Q: What does LAK on r2SCAN geometries give for an O atom (bonded to 1 In and 2 Ga; 2.68 Å from the defect) at interstitial H (charge -1; as a hydroxyl; nearest metals Ga at 2.5 Å, Zn at 2.5 Å, In at 2.6 Å, In at 2.6 Å and Zn at 3.3 Å) in amorphous InGaZnO4 (cooled at 3 K/ps) (remark: such values missed their lab check; a learned potential made the glass; it may ionize in a larger cell; metals trap two of the electrons, and in HSE06 such forms are almost never as stable as charge +1)?
A: The C_Q(¹⁷O) is 5.33 MHz.

Q: What does HSE06 on r2SCAN geometries give for an O atom (bonded to 1 Ga and 2 Zn; 2.89 Å from the defect) at an O vacancy (charge 0; the missing O was bonded to 2 In and 1 Ga; nearest metals Ga at 1.6 Å, In at 1.7 Å, In at 2.2 Å, Zn at 2.7 Å and Ga at 2.7 Å) in amorphous oxide with a metal composition of In:Ga:Zn = 1:3:2 (remark: such values missed their lab check; a learned potential made the glass)?
A: The C_Q(¹⁷O) is 5.27 MHz.

Q: What does HSE06 on r2SCAN geometries give for an O atom (bonded to 2 In and 1 Zn; 1.67 Å from the defect) at interstitial H (charge +1; as a hydroxyl; nearest metals Zn at 2.3 Å, Zn at 2.3 Å, In at 2.6 Å, In at 2.9 Å and In at 3.0 Å) in amorphous oxide with a metal composition of In:Ga:Zn = 3:1:2 (remark: such values missed their lab check; a learned potential made the glass)?
A: The C_Q(¹⁷O) is 4.74 MHz.

Q: What does DFT (r2SCAN) give for an O atom (bonded to 2 In and 2 Zn; 2.66 Å from the defect) at an O vacancy holding one H (charge +1; as H on metal; the missing O was bonded to 2 In and 1 Zn; nearest metals In at 2.1 Å, In at 2.1 Å, Zn at 2.2 Å, In at 3.2 Å and Zn at 3.2 Å) in amorphous In-Ga-Zn oxide (In:Ga:Zn = 5:1:3) (remark: such values missed their lab check; a learned potential made the glass)?
A: The C_Q(¹⁷O) is 3.39 MHz and the quadrupolar asymmetry parameter η_Q is 0.76.

Task: estimate the DFT (r2SCAN) result for an O atom (bonded to 2 In and 1 Zn at 1.92 to 2.18 Å) in amorphous In-Zn oxide (In:Zn = 1:1) (defect-free, quenched sample 2) (remark: such values missed their lab check; a learned potential made the glass).
Answer: C_Q(¹⁷O) 4.46 MHz and quadrupolar asymmetry parameter η_Q 0.33

Task: estimate the HSE06 on r2SCAN geometries result for an O atom (bonded to 3 Ga; 3.17 Å from the defect) at an O vacancy (charge 0; the missing O was bonded to 1 In, 1 Ga and 1 Zn; nearest metals Ga at 1.4 Å, Zn at 2.0 Å, In at 2.0 Å, In at 3.3 Å and Zn at 3.4 Å) in amorphous In-Ga-Zn oxide (In:Ga:Zn = 2:3:1) (remark: such values missed their lab check; a learned potential made the glass).
Answer: C_Q(¹⁷O) 5.27 MHz

Task: estimate the DFT (r2SCAN) result for an O atom (bonded to 1 In and 3 Zn; 3.57 Å from the defect) at an O vacancy (charge +2; the missing O was bonded to 1 In, 1 Ga and 2 Zn; nearest metals Zn at 1.7 Å, In at 2.3 Å, Ga at 2.5 Å, Zn at 3.1 Å and Zn at 3.3 Å) in amorphous oxide with a metal composition of In:Ga:Zn = 1:1:2 (remark: such values missed their lab check; a learned potential made the glass; includes a lasting rearrangement of the glass).
Answer: C_Q(¹⁷O) -1.73 MHz and quadrupolar asymmetry parameter η_Q 0.56

Task: estimate the LAK on r2SCAN geometries result for an O atom (bonded to 2 In and 2 Ga at 1.93 to 2.15 Å) in amorphous indium gallium oxide with an atomic In:Ga ratio of 1:1 (quenched, defect-free, sample ID 1) (remark: such values missed their lab check; a learned potential made the glass).
Answer: C_Q(¹⁷O) -1.69 MHz

Q: What does LAK on r2SCAN geometries give for an O atom (bonded to 3 In; 3.00 Å from the defect) at an O vacancy holding one H (charge -1; as H on metal; the missing O was bonded to 4 In; nearest metals In at 1.9 Å, In at 2.4 Å, In at 2.7 Å, In at 2.9 Å and In at 3.5 Å) in amorphous In-Ga-Zn oxide (In:Ga:Zn = 2:1:1) (remark: such values missed their lab check; a learned potential made the glass; it may ionize in a larger cell; metals trap two of the electrons, and in HSE06 such forms are almost never as stable as charge +1)?
A: The C_Q(¹⁷O) is 3.93 MHz.

Task: estimate the DFT (r2SCAN) result for an O atom (bonded to 3 In at 2.05 to 2.21 Å) in amorphous oxide with a metal composition of In:Ga:Zn = 10:1:1 (quenched, defect-free, sample ID 1) (remark: such values missed their lab check; a learned potential made the glass).
Answer: C_Q(¹⁷O) 5.65 MHz and quadrupolar asymmetry parameter η_Q 0.56

Q: What does DFT (r2SCAN) give for an O atom (bonded to 1 In and 2 Ga at 1.86 to 2.14 Å) in amorphous oxide with a metal composition of In:Ga:Zn = 2:2:1 (quenched, defect-free, sample ID 6) (remark: such values missed their lab check; a learned potential made the glass)?
A: The C_Q(¹⁷O) is 3.36 MHz and the quadrupolar asymmetry parameter η_Q is 0.58.

Task: estimate the HSE06 on r2SCAN geometries result for an O atom (bonded to 3 Zn; to 5 Zn without the defect; 3.90 Å from the defect) at interstitial H (charge +1; as a hydroxyl; nearest metals Zn at 2.3 Å, Zn at 2.4 Å, Zn at 2.5 Å, Zn at 2.7 Å and Zn at 3.0 Å) in amorphous Ga-Zn oxide (Ga:Zn = 1:5) (remark: such values missed their lab check; a learned potential made the glass; the sign means little, as η is near 1).
Answer: C_Q(¹⁷O) 2.60 MHz

Q: What does LAK on r2SCAN geometries give for an O atom (bonded to 2 Ga; to 3 Ga without the defect; 2.00 Å from the defect) at an O vacancy holding one H (charge -1; as H on metal; the missing O was bonded to 3 Ga; nearest metals Ga at 2.1 Å, Ga at 2.2 Å, Ga at 2.3 Å, Ga at 3.1 Å and Ga at 3.7 Å) in amorphous In-Ga oxide (In:Ga = 1:5) (remark: such values missed their lab check; a learned potential made the glass; metals trap two of the electrons, and in HSE06 such forms are almost never as stable as charge +1; includes a lasting rearrangement of the glass)?
A: The C_Q(¹⁷O) is -5.80 MHz.

Q: What does LAK on r2SCAN geometries give for an O atom (bonded to 2 In, 1 Ga and 1 Zn; 2.64 Å from the defect) at an O vacancy holding two H (charge +2; as one H on metal and a hydroxyl; the missing O was bonded to 3 In and 1 Ga; nearest metals Ga at 1.7 Å, In at 2.3 Å, In at 2.6 Å, In at 2.9 Å and In at 3.3 Å) in amorphous oxide with a metal composition of In:Ga:Zn = 3:1:1 (remark: such values missed their lab check; a learned potential made the glass)?
A: The C_Q(¹⁷O) is 1.13 MHz.

Task: estimate the r2SCAN with semicore states result for an O atom (bonded to 3 In at 2.14 to 2.18 Å) in amorphous indium gallium oxide with an atomic In:Ga ratio of 3:1 (quenched, defect-free, sample ID 2) (remark: such values missed their lab check; a learned potential made the glass; the sign means little, as η is near 1).
Answer: C_Q(¹⁷O) -3.65 MHz

Q: What does HSE06 on r2SCAN geometries give for an O atom (bonded to 2 In and 2 Zn; 1.79 Å from the defect) at interstitial H (charge +1; as a hydroxyl; nearest metals Zn at 2.4 Å, In at 2.8 Å, Zn at 2.8 Å, Zn at 2.8 Å and In at 2.9 Å) in amorphous indium zinc oxide with an atomic In:Zn ratio of 1:5 (remark: such values missed their lab check; a learned potential made the glass; includes a lasting rearrangement of the glass)?
A: The C_Q(¹⁷O) is 3.03 MHz.

Task: estimate the DFT (r2SCAN) result for an O atom (bonded to 3 Ga; 2.88 Å from the defect) at an O vacancy holding one H (charge +1; as H on metal; the missing O was bonded to 3 Ga; nearest metals Ga at 1.8 Å, Ga at 1.8 Å, Ga at 2.6 Å, Ga at 3.1 Å and Ga at 3.4 Å) in amorphous Ga2O3 (remark: such values missed their lab check; a learned potential made the glass).
Answer: C_Q(¹⁷O) 6.59 MHz and quadrupolar asymmetry parameter η_Q 0.28

Q: What does HSE06 on r2SCAN geometries give for an O atom (bonded to 1 In, 1 Ga and 1 Zn; 2.80 Å from the defect) at interstitial H (charge +1; as a hydroxyl; nearest metals Zn at 2.5 Å, Zn at 2.5 Å, Zn at 2.5 Å, In at 2.6 Å and In at 2.7 Å) in amorphous In-Ga-Zn oxide (In:Ga:Zn = 2:1:2) (remark: such values missed their lab check; a learned potential made the glass; the structure isn't a minimum in HSE06)?
A: The C_Q(¹⁷O) is 4.30 MHz.

Task: estimate the LAK on r2SCAN geometries result for an O atom (bonded to 1 In and 3 Zn at 1.93 to 2.16 Å) in amorphous oxide with a metal composition of In:Ga:Zn = 4:1:1 (quenched, defect-free, sample ID 1) (remark: such values missed their lab check; a learned potential made the glass).
Answer: C_Q(¹⁷O) 2.76 MHz